Q: What does DFT-r2SCAN give for Li$_{4}$N$_{2}$Ra in I4$_{1}$/amd, No. 141?
A: The average electron effective mass is 0.27 m0.

Task: estimate the r2SCAN+U result for GeNi$_{2}$O$_{6}$Sc in P1, No. 1.
Answer: average electron effective mass 3.80 m0

Task: estimate the r2SCAN+U result for MgO$_{4}$V$_{2}$ in C2/c, No. 15.
Answer: average electron effective mass 12.00 m0

Task: estimate the r2SCAN+rVV10 result for F$_{8}$H$_{2}$SbTl in C2/m, No. 12.
Answer: average electron effective mass 0.93 m0